Computed values

InCuRhMg (No. 216)
functional: r2SCAN
λ at the reflectance dip: 480 nm
dip reflectance: 34 %

Ti2RhPd (P4/mmm)
functional: r2SCAN
λ at the reflectance dip: 470 nm
dip reflectance: 47 %

Sr5In4Sn (P4/mmm)
functional: r2SCAN
λ at the reflectance dip: 540 nm
dip reflectance: 51 %

ZrPt2 (Pnma)
functional: r2SCAN
λ at the reflectance dip: 480 nm
dip reflectance: 46 %

Al$_{3}$Ni$_{4}$Si (No. 123)
functional: r2SCAN
λ at the reflectance dip: 670 nm
dip reflectance: 35 %

GaMg$_{2}$Y (No. 123)
functional: r2SCAN
λ at the reflectance dip: 640 nm
dip reflectance: 56 %

CaSi$_{2}$ (No. 212)
functional: r2SCAN
λ at the reflectance dip: 470 nm
dip reflectance: 47 %

La5Bi4Sb (I4/m)
functional: r2SCAN+rVV10
λ at the reflectance dip: 660 nm
dip reflectance: 36 %

Sc2AgAu2Zn3 (P-4m2)
functional: r2SCAN
λ at the reflectance dip: 440 nm
dip reflectance: 37 %

GaFeIr$_{2}$ (No. 123)
functional: r2SCAN
λ at the reflectance dip: 660 nm
dip reflectance: 49 %

Co$_{2}$Mn$_{4}$GeSi (No. 115)
functional: r2SCAN
λ at the reflectance dip: 470 nm
dip reflectance: 51 %

MgPtGa (P63/mmc)
functional: r2SCAN
λ at the reflectance dip: 440 nm
dip reflectance: 40 %

BiYCeO$_{2}$ (No. 107)
functional: r2SCAN
λ at the reflectance dip: 490 nm
dip reflectance: 19 %

Pd$_{2}$SrAs$_{2}$ (No. 129)
functional: r2SCAN
λ at the reflectance dip: 410 nm
dip reflectance: 20 %

TaHfC (No. 156)
functional: r2SCAN
λ at the reflectance dip: 440 nm
dip reflectance: 40 %

Ga$_{2}$Sc$_{6}$ON (No. 225)
functional: r2SCAN
λ at the reflectance dip: 570 nm
dip reflectance: 46 %

Cu2SnSe2S (Cmc21)
functional: r2SCAN
λ at the reflectance dip: 510 nm
dip reflectance: 25 %

AlBiS (No. 12)
functional: r2SCAN+rVV10
λ at the reflectance dip: 430 nm
dip reflectance: 27 %

SrCaZnSn (F-43m)
functional: r2SCAN
λ at the reflectance dip: 510 nm
dip reflectance: 45 %

Y$_{4}$P$_{3}$ (No. 166)
functional: r2SCAN+rVV10
λ at the reflectance dip: 570 nm
dip reflectance: 21 %

ZnNbTa$_{2}$ (No. 123)
functional: r2SCAN
λ at the reflectance dip: 460 nm
dip reflectance: 52 %

In$_{4}$Pt$_{2}$Mg (No. 166)
functional: r2SCAN
λ at the reflectance dip: 440 nm
dip reflectance: 46 %

GaZn$_{2}$Ag$_{3}$Mg$_{3}$ (No. 189)
functional: r2SCAN
λ at the reflectance dip: 620 nm
dip reflectance: 67 %

Cu$_{3}$Mg$_{2}$Y (No. 194)
functional: r2SCAN
λ at the reflectance dip: 480 nm
dip reflectance: 47 %

GaPdRhHf (No. 216)
functional: r2SCAN
λ at the reflectance dip: 610 nm
dip reflectance: 33 %

Pt$_{4}$YLa$_{2}$Ge$_{3}$ (No. 115)
functional: r2SCAN
λ at the reflectance dip: 550 nm
dip reflectance: 39 %

Au$_{6}$La$_{5}$Sr (No. 65)
functional: r2SCAN
λ at the reflectance dip: 720 nm
dip reflectance: 56 %

Bi$_{2}$Ga$_{2}$Cs (No. 139)
functional: r2SCAN+rVV10
λ at the reflectance dip: 420 nm
dip reflectance: 40 %

Cu$_{2}$Pd$_{3}$Sr$_{3}$ (No. 63)
functional: r2SCAN
λ at the reflectance dip: 400 nm
dip reflectance: 40 %

Sc$_{8}$CN$_{3}$S$_{4}$ (No. 166)
functional: r2SCAN
λ at the reflectance dip: 630 nm
dip reflectance: 17 %

Ga$_{8}$In$_{3}$Ba$_{3}$ (No. 71)
functional: r2SCAN
λ at the reflectance dip: 520 nm
dip reflectance: 60 %

Sc2HgTl (Fm-3m)
functional: r2SCAN
λ at the reflectance dip: 690 nm
dip reflectance: 50 %